Computed values

crystal & space group & system & method & E_f [eV] \\
\hline
Ba4In2Te2Se5 & P4/mbm, no. 127 & neutral Se-site vacancy (VSe), Se-rich regime & r2SCAN+rVV10 & 2.44 \\
ZnInAsTe & R3m & neutral Zn vacancy, Zn-rich & r2SCAN & 2.55 \\
DyBiTe3 & R3m, no. 160 & neutral Te-site vacancy (VTe), Te-rich regime & r2SCAN+rVV10 & 2.13 \\
TbNb2N4 & Cmcm & neutral N vacancy, N-rich & r2SCAN & 2.57 \\
monoclinic sodium nickel dioxide & - & neutral Ni-site vacancy (VNi), Ni-rich regime & r2SCAN+U & 5.35 \\
MnGa2F6 & C2/c, no. 15 & neutral Ga-site vacancy (VGa), Ga-rich regime & r2SCAN & 3.08 \\
Hf4TaN4 & I4/m, no. 87 & neutral N-site vacancy (VN), N-rich regime & r2SCAN & 3.77 \\
La2InN & Cmcm & neutral In vacancy, In-rich & r2SCAN & 1.84 \\
BeThN & Cmcm, no. 63 & neutral N-site vacancy (VN), N-rich regime & r2SCAN & 4.30 \\
TiMn2Al5 & I4/mmm, no. 139 & neutral Ti-site vacancy (VTi), Ti-rich regime & r2SCAN & 2.31 \\
Ba2HfTiO6 & Fm-3m, no. 225 & neutral Hf-site vacancy (VHf), Hf-rich regime & r2SCAN & 14.53 \\
Cu2CdSnTe3Se & Cm, no. 8 & neutral Cu-site vacancy (VCu), Cu-rich regime & r2SCAN & 0.21 \\